Simulation summary

PBEsol on r2SCAN+rVV10 geometries gives a cubic-derived (Fm-3m) ZrO2 (111) film with 5 layers of metal ions and vacuum on both sides (with 2 H2O taken up on each face per 45 Å² cell) (remark: not checked against measurements; the film left that phase as it relaxed, and what it became depends on the search; sensitive to the arrangement of H) a size of the vacuum-level shift from one face to the other of 0.22 eV.

PBEsol on r2SCAN+rVV10 geometries gives an m-HfO2 (100) slab in vacuum (P21/c, 6 cation layers) (with 1 HCl taken up on each face per 27 Å² cell) (remark: not checked against measurements; sensitive to the arrangement of H) a size of the vacuum-level shift from one face to the other of 0.01 eV.